{"compound": "[WOF2(OH)2]⁻(aq)", "system": "distorted trigonal bipyramidal, doublet", "method": "ωB97M-V/SMD//B3LYP-D4 with no outer waters", "min. W-F Wiberg bond order (WBO)": 0.55, "W–F Wiberg bond index (highest value)": 0.56, "W–O(oxo) Wiberg bond order": 1.71, "Wiberg index for the tungsten–hydroxide bond": 0.72}